Computed values

clean RuAl(110) surface, surface Ru atom (bonded to 6 Al and 4 Ru, and to Cl of the adsorbate; 0.1 Å above the adsorbate-free surface's top heavy atom; one of 2 alike) beside intact adsorbed SiHCl3, surface coverage 1.00 nm⁻² by r2SCAN ΔSCF on r2SCAN+rVV10 geometries (remark: its lab check passed, but had no case like this; at best metastable, as a reacted form is lower) => core-level Ru 3d5/2 binding-energy shift (relative to the substrate's own line) 0.01 eV, initial-state part of the Ru 3d5/2 shift (relative to the substrate's own line) 0.12 eV, final-state (screening) part of the Ru 3d5/2 shift (relative to the substrate's own line) -0.11 eV